Calculated properties

Compound  Space group  Method  Result
CrPd3Se4  P-43m  r2SCAN  density 5.86 g/cm³
InBiBa2Se5  Cmc2_1  r2SCAN+rVV10  elastic constant (C11) 82.8 GPa; elastic constant (C12) 25.1 GPa; elastic constant (C13) 35.0 GPa; elastic constant (C22) 56.6 GPa; elastic constant (C23) 29.0 GPa; elastic constant (C33) 55.5 GPa